Simulation summary

r²SCAN run on KTlO [C2/m], (010) surface plane, d_slab = 7.2 Å finished: E_vac − E_CBM = 2.05 eV
LDA run on Rb2CdZn2S4 [C2/m], (010) surface plane, d_slab = 5.8 Å finished: E_vac − E_CBM = 3.25 eV